Compound  Space group  Case  Method  Remark  Result
rearranged form of amorphous Al2O3 with F  -  one impact of a neutral 25 eV Ar atom, incident along the normal, aimed at a point 0.1 Å from the middle of the widest gap between the top atoms, on a line that passes 0.39 Å from Al 1.4 Å below the top and 1.55 Å from O 0.9 Å below the top, slab at 0 K  r²SCAN molecular dynamics  one trajectory, not a mean; a learned potential made the glass  maximum recoil energy Er,max of F slab atoms 0.28 eV
ferroelectric orthorhombic zirconia  -  substitutional Rh on the Zr site (Rh_{Zr}), with the pure elements as reservoirs  HSE06  an unsure finite-size correction; a hybrid suits this metal reservoir poorly; not checked against measurements  ΔEf(q = -5) with the Fermi energy at the VBM 28.76 eV
Ta(110) with subsurface interstitial S  -  1.6 S atoms/nm², most stable site 2.15 to 4.3 Å deep  r²SCAN+rVV10 on rescaled rev-vdW-DF2 geometries  the same calculation in rev-vdW-DF2 missed its lab check on pure metals  E_abs (S reference: H2S(g) − H2(g), exothermic if < 0) -0.21 eV; E_rel with respect to S_ads 3.47 eV
diamond-cubic Ge  Fd-3m  Hg on Ge's site, at the measured lattice, charge -1, spin 1/2, about Cs symmetry, nucleus: Ge with 3 Ge at 2.42 to 2.45 Å and 1 Hg at 2.51 Å, 4.1 Å from the atom with the most spin, mean of 2 alike  PBEsol on HSE06 geometries  probably depends on the cell's size; sensitive to the k-mesh  local spin population from Voronoi analysis 0.032 electrons
α-cristobalite SiO2(101) with 4.9 single silanols per nm²  -  band of the symmetric Si-C stretch of CH3 bonded to Si (mixed with the symmetric Si-O stretch of O bonded to two Si; one mode per cell) at the reacting site before the step O-SiMe3* + [AlMe2(OiPr)]2 → O-Al2Me3(OiPr)2* + SiMe4 (earlier: SiMe3(NMe2) binds at O-H and loses NMe2 as HNMe2), 1.6 nm² cell  r²SCAN+rVV10  such values missed their lab check in r2SCAN+rVV10; less sure, as it couples to atoms that were held  harmonic vibrational wavenumber ν̃ 600 cm-1; harmonic wavenumber ν̃ of the deuterated analogue (D instead of H) 545 cm-1
Si(111), with one F on each top Si atom, after adsorbing 5.2 F per nm²  -  removal of one surface atom as SiF4(g), 1.15 nm² cell  rev-vdW-DF2//r²SCAN+rVV10  not checked against measurements; a rebuilt layer, which a real surface needn't reach; an upper bound  energy cost of removal at the easiest site found, with any ligands abstracted from the surface 1.69 eV
anatase titanium dioxide  -  substitutional vanadium on the Ti site, charge +2, spin 1/2, about C1 symmetry, nucleus: V with 6 O at 1.69 to 2.09 Å, part of the defect, 2.09 Å from the atom with the most spin  PBEsol on HSE06 geometries  a lower, rearranged state exists  local spin population from Voronoi analysis -0.024 electrons
dititanium nitride  No. 136  Re diffusion by exchange with a vacancy, on Ti's site, paired with a vacancy of Ti, rich limits set by the pure elements or spontaneous vacancies, ignoring other compounds  RPBE on r²SCAN geometries  the same calculation in r2SCAN missed its lab check; diffusion in real samples may be far faster  Q with thermal equilibrium vacancies (Ti-rich limit) 6.54 eV; Q with thermal equilibrium vacancies (N-rich limit) 4.77 eV
hexagonal lanthanum oxide  -  substitutional C on the La site (C_{La}), charge +1, at a 4-fold site of O, 4-fold site of O and a 4-fold site of O, C1 symmetry, local vibrational mode: the 2nd highest of 6  r2SCAN  its lab check passed, but had no case like this; the structure may be metastable in r2SCAN  ω_harm 1325 cm-1; harmonic frequency with ¹³C substituted for ¹²C at the defect C atom 1286 cm-1; harmonic frequency ω with an O atom 1.31 Å away from the defect's C labeled as ¹⁸O instead of ¹⁶O 1315 cm-1
CuCl2 (001)  -  reaction Cu(acnac)2* → Cu vacancy + Cu(acnac)2(g) (acnac = 4-iminopent-2-en-2-olate) at a top Cu atom (originally bonded to 4 Cl), 1.67 nm² cell  rev-vdW-DF2//r²SCAN+rVV10  not checked against measurements; a lower magnetic state may exist; a state is an ion pair, not a neutral adsorbed molecule; a state may be metastable; an electron also moves, which the equation doesn't show; its electronic state is in doubt  energy cost of releasing the etch product from the surface into the gas phase 2.23 eV
amorphous In-Ga-Zn-O (In:Ga:Zn = 3:1:1)  -  O atom (bonded to 4 In; 3.89 Å from the defect) at an O vacancy (charge +2; the missing O was bonded to 4 In; nearest metals In at 2.2 Å, In at 2.4 Å, In at 2.5 Å, In at 2.8 Å and Zn at 3.3 Å)  r2SCAN  not checked against measurements; a learned potential made the glass; includes a lasting rearrangement of the glass; without the cell's charged background, about 0.2 eV higher per unit of positive charge; with the core hole its sign may differ  O 1s binding energy shift in the initial-state approximation, relative to the O mean in the pristine film -0.09 eV; O 1s binding energy shift in the initial-state approximation, relative to the same atom without the defect -0.07 eV
β-gallium oxide  -  Li–vacancy complex (Li_{Ga}–V_{O}), charge +1, spin 1/2, on the Ga site with 4 O at a mean 1.84 Å and the O site with 3 Ga at a mean 1.91 Å, about C1 symmetry, nucleus: Ga with 4 O at 1.83 to 1.86 Å, 3.32 Å from the atom with the most spin  PBEsol on HSE06 geometries  the isotropic part lacks core polarization  isotropic hf interaction constant a of ⁶⁹Ga -21.5 MHz; dipolar hyperfine coupling T(⁶⁹Ga) (A∥ = A_iso + 2T) 0.70 MHz
amorphous In-Ga-Zn-O (In:Ga:Zn = 4:1:1)  -  Ga atom (bonded to 5 O; 3.73 Å from the defect) at interstitial H (charge -1; as a hydroxyl; nearest metals Zn at 2.4 Å, In at 2.7 Å, In at 3.1 Å, Ga at 3.1 Å and Ga at 3.2 Å)  r2SCAN  such values missed their lab check; a learned potential made the glass; it may ionize in a larger cell; metals trap two of the electrons, and in HSE06 such forms are almost never as stable as charge +1; includes a lasting rearrangement of the glass  ⁷¹Ga quadrupole coupling constant (C_Q) -18.1 MHz; asymmetry parameter η of the electric field gradient tensor 0.66
B4 zinc oxide  -  Cu–S complex (Cu_{Zn}–S_{O}), charge 0, spin 1/2, about Cs symmetry, nucleus: Cu with 3 O at 1.91 to 2.12 Å and 1 S at 2.22 Å, part of the defect and with the most spin  DD-PBE0 on HSE06 geometries  -  local spin population from Voronoi analysis 0.691 electrons
HCOOH* decomposition to CHOH* and O* on the (211) face of rhodium carrying 1.7 acetylacetonate groups per square nanometer  -  1.78 nm² cell, acac: acetylacetonate  harmonic transition-state theory on optB88-vdW//rev-vdW-DF2  the same calculation in rev-vdW-DF2 missed its lab check on clean surfaces' barriers; any barrier to entering the layer is left out  log10 γ (reaction probability per gas-phase collision with the surface, no blocking by the layer, 300 °C) -4.5
O dangling bond (backed by one Al and one H) with Cl in place of the O near the interface of amorphous Al2O3 on monolayer WSe2  -  0.8 Å into the amorphous Al2O3 from interface 2  r²SCAN+rVV10  one site in one model; not checked against measurements  passivation reaction energy (negative if exothermic) exchanging atoms with Cl2 molecules and O2 molecules (Fermi level at mid-gap of monolayer WSe2) 0.99 eV
m-hafnium oxide  -  W–H complex (W_{Hf}–H_{i}), charge -1, spin 1, about C1 symmetry, nucleus: W with 1 H at 1.64 Å and 7 O at 2.01 to 2.67 Å, part of the defect and with the most spin  PBEsol on HSE06 geometries  transition-metal guests' couplings missed their lab check; much of the isotropic part may be the PAW potential's error; the PAW potential made test molecules' isotropic parts too large; the orbital term is left out, and may be large; the isotropic part lacks core polarization  ¹⁸³W Fermi contact coupling a_iso -93.2 MHz
H at an interstitial site in amorphous In-Si oxide (In:Si = 5:1 at. ratio)  -  155-atom sample no. 2  r2SCAN  a learned potential made the glass; not checked against measurements; the RPA puts such levels lower in energy  (+1/-1) transition level below the conduction band minimum (most stable site for each charge state, hydride only for charge -1) -1.03 eV; Ec − E(+1/-1), lowest-energy site for each charge state -0.66 eV
4H-silicon carbide  -  substitutional Ge on the Si site adjacent to substitutional vanadium on the Si site, 4H polytype, charge 0, spin 1/2, on the hexagonal site of Si and the quasi-cubic site of Si, about Cs symmetry, nucleus: Si with 4 C at 1.86 to 1.89 Å, 3.13 Å from the atom with the most spin, mean of 2 alike  r²SCAN on HSE06 geometries  the isotropic part lacks core polarization  ²⁹Si Fermi contact term -29.3 MHz; b(²⁹Si) (A∥ = a + 2b) -1.78 MHz
amorphous In-Ga-Zn-O (In:Ga:Zn = 1:1:4)  -  In atom (neighbours O at 2.13, 2.22, 2.22 and 2.25 Å; H at 1.95 Å; nearest metal Zn at 3.15 Å; 1.95 Å from the defect) at an O vacancy with one H 3.6 Å away (charge 0; as H on metal; the missing O was bonded to 2 In and 2 Zn; the metals nearest to the vacant site are In at 1.9 Å, In at 2.2 Å, Zn at 2.3 Å, Zn at 2.5 Å and In at 3.5 Å)  LAK on r²SCAN geometries  a learned potential made the glass; it may ionize in a larger cell; this form is never the stable one in HSE06  integrated s spin density within the atom's PAW sphere 0.033 electrons; l = 1 projected spin population in the atom's PAW augmentation sphere 0.048 electrons; atomic d spin population ρd within the PAW radius 0.008 electrons
tantalum nitride  No. 187  Sn diffusion by exchange with a vacancy, on N's site, paired with a vacancy of N  RPBE on r²SCAN geometries  not checked against measurements; may not be converged with the cell's size; a structure wasn't relaxed in its final electronic state  solute–vacancy binding energy (positive = attractive) 0.64 eV
[Pb(C4H3O6)(H2O)]⁻ dissolved in water  -  distorted seesaw, singlet, ligand bound by 1 alcohol O, 1 alcohol OH and 1 carboxyl O, protonated at coordinated alcohol O; ligand, in any protonation state: L-tartrate  B3LYP-D4/C-PCM with no outer waters  -  highest vibrational wavenumber in the harmonic approximation 3808 cm-1
aqueous [Co(C3H4N2)(OH)(H2O)4]²⁺ ion  -  octahedral, singlet, ligand bound by 1 ring N, protonated at ring N; ligand, in any protonation state: imidazole  B3LYP-D4/C-PCM with no outer waters  -  bond distance d(O–H) for the H with the most positive atomic charge 0.974 Å; ZPVE 506.1 kJ mol⁻¹; CN(Co) 6
(V_S + F) complex near the h-BN/monolayer-MoS2 interface  -  1.5 Å into the monolayer MoS2 from interface 1  HSE06+D3(BJ)  one site in one model; the defect moves or rebonds away from this site; includes a wider rearrangement of the stack; not checked against measurements  passivation energy with atoms taken from or released to F2 molecules, EF at mid-gap of 1L MoS2 (negative exothermic) -3.66 eV; passivation reaction energy (negative if exothermic) from HF, releasing 1/2 H2 (Fermi level at mid-gap of monolayer MoS2) -0.75 eV